First-principles data

yttrium gallium nitride YGaN2 (P-3m1, No. 164) by DFT (r2SCAN) => cell volume per atom 12.0 Å³ per atom
Si5Ge6C (Pm) by DFT (LDA) (remark: doubtful: it includes the strain energy of another functional's geometry) => E_f 0.19 eV/atom
Co5Ni3 (Cmmm), +0.75% uniaxial strain along [100] by DFT (PBEsol) => density of states within about 0.2 eV of the Fermi energy 1.101 states/eV per atom, spin polarization near E_F -72.18 %, maximum local spin moment 1.640 Bohr magnetons, ΔE vs. the undeformed cell 0.352 meV atom⁻¹, σ (uniaxial, tension positive) 1.382 GPa
MoAu4Ni3 intermetallic (I4/mmm, No. 139), pressurized to 6 GPa by DFT (r2SCAN) => net spin moment 0.40 μB per atom